| compound | case | functional | result |
|---|---|---|---|
| the third transition state in the aqueous cleavage of the Si-Ge bond of SiH2(GeH3)-GeH3 (a cluster model of SiGe) by water (helped by ethylenediamine) | 3 further explicit waters, etchant at 1 mol/L, associative path; at this point: H transfer | B3LYP-D4/C-PCM | Si–Ge distance to the leaving group 4.192 Å; magnitude of the imaginary vibrational frequency 1351 cm-1 |
| third transition state in the aqueous cleavage of the Si-Ge bond of SiH2(GeH3)-GeH3 (a cluster model of SiGe) by HF with acetic acid | 3 further explicit waters, etchant at 1 mol/L, its parts already together, associative path; at this point: H transfer | B3LYP-D4/C-PCM | Si–Ge distance to the leaving group 3.618 Å; magnitude of the imaginary vibrational frequency 691 cm-1 |
| second intermediate in the aqueous cleavage of the Si-Ge bond of SiH2(GeH3)-GeH3 (a cluster model of SiGe) by HO2⁻ (keeping its O-O bond) | 3 further explicit waters, etchant at 1 mol/L, associative path; at this point: with the bond broken and a new group on the center | B3LYP-D4/C-PCM | Si–Ge distance to the leaving group 4.230 Å; internuclear separation R(Si–O) of the new bond 1.698 Å; angle of the new bond relative to the bond to the leaving group 76 deg |
| first-formed intermediate in the aqueous reaction of OH⁻ with the SiGe model cluster SiH2(OH)-GeH3 that breaks the silicon–germanium bond | 3 further explicit waters, etchant at 1 mol/L, associative path; at this point: adduct | B3LYP-D4/C-PCM | Si–Ge distance to the leaving group 2.574 Å |
| intermediate in the aqueous oxidation of the Si-Ge bond of Si(GeH3)(OH)2-GeH3 (a cluster model of SiGe) by HO2⁻ | 3 further explicit waters, etchant at 1 mol/L, multistep oxidation; at this point: adduct | B3LYP-D4/C-PCM | Si–Ge distance to the leaving group 2.444 Å |
| the second intermediate in the aqueous oxidation of the Si-Ge bond of SiH2(OH)-GeH3 (a cluster model of SiGe) by H2O2 | 3 further explicit waters, etchant at 1 mol/L, multistep oxidation; at this point: adduct | B3LYP-D4/C-PCM | Si–Ge distance to the leaving group 2.393 Å |
| the second transition state in the aqueous oxidation of the Si-Ge bond of SiH3-GeH3 (a cluster model of SiGe) by HO2⁻ | 3 further explicit waters, etchant at 1 mol/L, multistep oxidation; at this point: Ge-O forms, Si-Ge breaks and O-O breaks | B3LYP-D4/C-PCM | Si–Ge distance to the leaving group 2.579 Å; magnitude of the imaginary vibrational frequency 388 cm-1 |
| first transition state in the aqueous oxidation of the Si-Ge bond of SiH2(OH)-GeH3 (a cluster model of SiGe) by peracetic acid | 3 further explicit waters, etchant at 1 mol/L, multistep oxidation; at this point: Si-O forms and 2 H transfers | B3LYP-D4/C-PCM | Si–Ge distance to the leaving group 2.416 Å; magnitude of the imaginary vibrational frequency 584 cm-1; r(Si–O, forming) 1.979 Å; bond angle between the attacking and departing groups 90 deg |